First-principles data

Formula, System, Functional, Remark, Result
amorphous indium-zinc oxide (1:2 In:Zn), "O atom (bonded to 1 In and 3 Zn at 1.90 to 2.20 Å), defect-free, melt-quenched sample 5", HSE06 on r²SCAN geometries, "such values missed their lab check; a learned potential made the glass; the sign means little, as η is near 1", quadrupole coupling C_Q of ¹⁷O -2.01 MHz
amorphous Ga-Zn oxide (Ga:Zn = 1:2), "O atom (bonded to 2 Ga and 1 Zn; 2.74 Å from the defect) at an O vacancy (charge 0; the missing O was bonded to 3 Ga and 1 Zn; nearest metals Ga at 1.6 Å, Ga at 1.7 Å, Ga at 2.1 Å, Zn at 2.4 Å and Ga at 3.1 Å)", DFT-r2SCAN, such values missed their lab check; a learned potential made the glass, quadrupole coupling C_Q of ¹⁷O 4.75 MHz; field-gradient asymmetry η 0.75
amorphous phase of In-Ga-Zn-O with 1:3:6 cation stoichiometry, "O atom (bonded to 2 Ga and 1 Zn; to 1 Ga and 2 Zn without the defect; 2.52 Å from the defect) at an O vacancy with one H 2.9 Å away (charge -1; as H on metal; the missing O was bonded to 1 Ga and 3 Zn; the metals nearest to the vacant site are Zn at 1.7 Å, Ga at 1.7 Å, Zn at 1.7 Å, Zn at 2.6 Å and Zn at 2.9 Å)", DFT-r2SCAN, "such values missed their lab check; a learned potential made the glass; metals trap two of the electrons, and in HSE06 such forms are almost never as stable as charge +1", quadrupole coupling C_Q of ¹⁷O 5.50 MHz; field-gradient asymmetry η 0.26
amorphous phase of In-Ga-Zn-O with 2:3:1 cation stoichiometry, "O atom (bonded to 2 In, 1 Ga and 1 Zn; 2.49 Å from the defect) at interstitial H (charge -1; as H on metal; nearest metals Ga at 1.9 Å, Ga at 2.0 Å, In at 2.0 Å, Zn at 2.6 Å and In at 3.3 Å)", HSE06 on r²SCAN geometries, "such values missed their lab check; a learned potential made the glass; usually not the lowest form at this charge; the sign means little, as η is near 1", quadrupole coupling C_Q of ¹⁷O -2.26 MHz
amorphous phase of In-Ga-Zn-O with 1:4:1 cation stoichiometry, "O atom (bonded to 1 In and 2 Ga at 1.83 to 2.35 Å), defect-free, melt-quenched sample 5", DFT-r2SCAN, "such values missed their lab check; a learned potential made the glass; the sign means little, as η is near 1", quadrupole coupling C_Q of ¹⁷O -4.48 MHz; field-gradient asymmetry η 0.92
amorphous Ga-Zn oxide (Ga:Zn = 5:1), "O atom (bonded to 3 Ga; 3.78 Å from the defect) at an O vacancy (charge +2; the missing O was bonded to 2 Ga and 1 Zn; nearest metals Ga at 2.0 Å, Ga at 2.1 Å, Zn at 2.5 Å, Ga at 3.6 Å and Zn at 3.7 Å)", LAK on r²SCAN geometries, such values missed their lab check; a learned potential made the glass, quadrupole coupling C_Q of ¹⁷O 5.60 MHz
amorphous gallium-zinc oxide (2:1 Ga:Zn), "O atom (bonded to 2 Ga and 1 Zn at 1.85 to 1.94 Å), defect-free, melt-quenched sample 7", HSE06 on r²SCAN geometries, such values missed their lab check; a learned potential made the glass, quadrupole coupling C_Q of ¹⁷O 5.43 MHz
amorphous phase of In-Ga-Zn-O with 1:3:2 cation stoichiometry, "O atom (bonded to 2 In and 1 Ga; to 2 In and 2 Ga without the defect; 3.58 Å from the defect) at interstitial H (charge -1; as H on metal; nearest metals Zn at 1.7 Å, Zn at 1.7 Å, Ga at 2.6 Å, Ga at 3.0 Å and Zn at 3.6 Å)", LAK on r²SCAN geometries, "such values missed their lab check; a learned potential made the glass; usually not the lowest form at this charge; the sign means little, as η is near 1", quadrupole coupling C_Q of ¹⁷O -3.47 MHz
reduced-density amorphous InGaZnO4 (ρ = 5.24 g cm⁻³), "O atom (bonded to 2 In and 1 Ga; to 2 In, 1 Ga and 1 Zn without the defect; 3.59 Å from the defect) at an O vacancy with one H 2.4 Å away (charge -1; as H on metal; the missing O was bonded to 1 Ga and 2 Zn; the metals nearest to the vacant site are Zn at 1.5 Å, Ga at 1.6 Å, Zn at 1.6 Å, Zn at 3.5 Å and Ga at 3.6 Å)", DFT-r2SCAN, "such values missed their lab check; a learned potential made the glass; metals trap two of the electrons, and in HSE06 such forms are almost never as stable as charge +1", quadrupole coupling C_Q of ¹⁷O 4.27 MHz; field-gradient asymmetry η 0.29
amorphous phase of In-Ga-Zn-O with 3:2:1 cation stoichiometry, "O atom (bonded to 2 In and 1 Ga; 2.77 Å from the defect) (the lower in coupling of 2 such) at an O vacancy (charge +2; the missing O was bonded to 2 In and 1 Ga; nearest metals Ga at 2.1 Å, In at 2.4 Å, In at 2.4 Å, In at 3.5 Å and Ga at 3.7 Å)", LAK on r²SCAN geometries, such values missed their lab check; a learned potential made the glass, quadrupole coupling C_Q of ¹⁷O 3.28 MHz
amorphous indium-gallium oxide (2:1 In:Ga), "O atom (bonded to 2 In and 2 Ga; 2.54 Å from the defect) at an O vacancy holding one H (charge -1; as H on metal; the missing O was bonded to 2 In and 2 Ga; nearest metals In at 1.6 Å, In at 2.0 Å, Ga at 2.2 Å, Ga at 3.0 Å and Ga at 3.3 Å)", HSE06 on r²SCAN geometries, "such values missed their lab check; a learned potential made the glass; it may ionize in a larger cell; metals trap two of the electrons, and in HSE06 such forms are almost never as stable as charge +1; includes a lasting rearrangement of the glass", quadrupole coupling C_Q of ¹⁷O 1.22 MHz
Ga2O3 in the amorphous state, "O atom (bonded to 3 Ga at 1.84 to 2.10 Å) (the higher in coupling of 2 such), defect-free, melt-quenched sample 7", HSE06 on r²SCAN geometries, such values missed their lab check; a learned potential made the glass, quadrupole coupling C_Q of ¹⁷O 6.13 MHz
amorphous In-Zn oxide (In:Zn = 5:1), "O atom (bonded to 3 In and 1 Zn; 2.83 Å from the defect) at an O vacancy (charge 0; the missing O was bonded to 3 In; nearest metals In at 1.7 Å, In at 1.8 Å, In at 2.1 Å, In at 3.5 Å and In at 3.8 Å)", DFT-r2SCAN, such values missed their lab check; a learned potential made the glass; it may ionize in a larger cell, quadrupole coupling C_Q of ¹⁷O -3.19 MHz; field-gradient asymmetry η 0.82
amorphous In-Ga oxide (In:Ga = 1:5), "O atom (bonded to 3 Ga; 3.43 Å from the defect) at interstitial H (charge -1; as a hydroxyl; nearest metals Ga at 2.6 Å, In at 2.7 Å, Ga at 2.8 Å, Ga at 3.1 Å and Ga at 3.2 Å)", DFT-r2SCAN, "such values missed their lab check; a learned potential made the glass; metals trap two of the electrons, and in HSE06 such forms are almost never as stable as charge +1; includes a lasting rearrangement of the glass", quadrupole coupling C_Q of ¹⁷O 6.30 MHz; field-gradient asymmetry η 0.13
amorphous indium-gallium oxide (1:2 In:Ga), "O atom (bonded to 1 In and 3 Ga; 3.56 Å from the defect) at an O vacancy holding one H (charge -1; as H on metal; the missing O was bonded to 1 In and 2 Ga; nearest metals Ga at 1.7 Å, Ga at 1.9 Å, In at 2.2 Å, In at 3.2 Å and Ga at 3.5 Å)", HSE06 on r²SCAN geometries, "such values missed their lab check; a learned potential made the glass; the structure isn't a minimum in HSE06; metals trap two of the electrons, and in HSE06 such forms are almost never as stable as charge +1", quadrupole coupling C_Q of ¹⁷O 4.16 MHz
amorphous gallium-zinc oxide (1:5 Ga:Zn), "O atom (bonded to 4 Zn; 3.08 Å from the defect) at an O vacancy holding two H (charge 0; as two H on metals; the missing O was bonded to 4 Zn; nearest metals Zn at 1.6 Å, Zn at 2.1 Å, Zn at 2.1 Å, Zn at 2.7 Å and Zn at 3.5 Å)", HSE06 on r²SCAN geometries, "such values missed their lab check; a learned potential made the glass; includes a lasting rearrangement of the glass; the sign means little, as η is near 1", quadrupole coupling C_Q of ¹⁷O 1.78 MHz
amorphous In-Ga-Zn oxide (In:Ga:Zn = 4:1:1), "O atom (bonded to 2 In, 1 Ga and 1 Zn; 3.59 Å from the defect) at interstitial H (charge -1; as H on metal; nearest metals In at 1.9 Å, In at 2.0 Å, In at 2.7 Å, In at 2.9 Å and In at 3.5 Å)", HSE06 on r²SCAN geometries, such values missed their lab check; a learned potential made the glass; usually not the lowest form at this charge, quadrupole coupling C_Q of ¹⁷O -2.40 MHz
amorphous indium-zinc oxide (2:1 In:Zn), "O atom (bonded to 3 In and 1 Zn; 2.91 Å from the defect) at an O vacancy holding one H (charge +1; as H on metal; the missing O was bonded to 3 In and 1 Zn; nearest metals In at 2.1 Å, In at 2.2 Å, In at 2.5 Å, Zn at 2.7 Å and In at 3.6 Å)", LAK on r²SCAN geometries, "such values missed their lab check; a learned potential made the glass; includes a lasting rearrangement of the glass; the sign means little, as η is near 1", quadrupole coupling C_Q of ¹⁷O 2.34 MHz
amorphous phase of In-Ga-Zn-O with 2:1:3 cation stoichiometry, "O atom (bonded to 1 In and 2 Zn; 3.89 Å from the defect) at interstitial H (charge -1; as H on metal; nearest metals Zn at 1.6 Å, In at 1.9 Å, In at 3.1 Å, In at 3.3 Å and Zn at 3.5 Å)", DFT-r2SCAN, such values missed their lab check; a learned potential made the glass; usually not the lowest form at this charge, quadrupole coupling C_Q of ¹⁷O 3.75 MHz; field-gradient asymmetry η 0.64
amorphous phase of In-Ga-Zn-O with 5:1:6 cation stoichiometry, "O atom (bonded to 1 In, 1 Ga and 1 Zn at 1.79 to 2.05 Å), defect-free, melt-quenched sample 6", DFT-r2SCAN, such values missed their lab check; a learned potential made the glass, quadrupole coupling C_Q of ¹⁷O 5.04 MHz; field-gradient asymmetry η 0.43
amorphous phase of In-Ga-Zn-O with 10:1:1 cation stoichiometry, "O atom (bonded to 2 In, 1 Ga and 1 Zn; 3.11 Å from the defect) at an O vacancy holding two H (charge 0; as two H on metals; the missing O was bonded to 3 In and 1 Ga; nearest metals Ga at 1.8 Å, In at 2.3 Å, In at 2.4 Å, In at 2.5 Å and In at 3.6 Å)", DFT-r2SCAN, such values missed their lab check; a learned potential made the glass; includes a lasting rearrangement of the glass, quadrupole coupling C_Q of ¹⁷O -2.89 MHz; field-gradient asymmetry η 0.43
amorphous In-Ga oxide (In:Ga = 1:1), "O atom (bonded to 2 In and 1 Ga at 1.82 to 2.29 Å), defect-free, quenched sample 8", DFT-r2SCAN, such values missed their lab check; a learned potential made the glass, quadrupole coupling C_Q of ¹⁷O 4.51 MHz; field-gradient asymmetry η 0.89
amorphous phase of In-Ga-Zn-O with 1:2:1 cation stoichiometry, "O atom (bonded to 1 In, 1 Ga and 1 Zn at 1.82 to 2.11 Å), defect-free, melt-quenched sample 8", HSE06 on r²SCAN geometries, such values missed their lab check; a learned potential made the glass, quadrupole coupling C_Q of ¹⁷O 4.42 MHz
amorphous In-Zn oxide (In:Zn = 1:5), "O atom (bonded to 4 Zn at 1.86 to 1.97 Å), defect-free, quenched sample 6", HSE06 on r²SCAN geometries, such values missed their lab check; a learned potential made the glass, quadrupole coupling C_Q of ¹⁷O -2.02 MHz
amorphous In-Ga-Zn oxide (In:Ga:Zn = 3:1:1), "O atom (bonded to 2 In and 1 Ga; 2.67 Å from the defect) at an O vacancy with one H 2.9 Å away (charge -1; as H on metal; the missing O was bonded to 2 In, 1 Ga and 1 Zn; the metals nearest to the vacant site are Ga at 1.4 Å, In at 2.0 Å, In at 2.2 Å, Zn at 2.4 Å and Ga at 3.2 Å)", HSE06 on r²SCAN geometries, "such values missed their lab check; a learned potential made the glass; the structure isn't a minimum in HSE06; it may ionize in a larger cell; metals trap two of the electrons, and in HSE06 such forms are almost never as stable as charge +1", quadrupole coupling C_Q of ¹⁷O 2.83 MHz
amorphous gallium-zinc oxide (1:1 Ga:Zn), "O atom (bonded to 2 Ga and 1 Zn; 3.23 Å from the defect) at an O vacancy holding one H (charge -1; as H on metal; the missing O was bonded to 2 Ga and 1 Zn; nearest metals Ga at 1.9 Å, Zn at 2.1 Å, Ga at 2.6 Å, Zn at 3.0 Å and Zn at 3.1 Å)", LAK on r²SCAN geometries, such values missed their lab check; a learned potential made the glass; metals trap two of the electrons, quadrupole coupling C_Q of ¹⁷O 4.30 MHz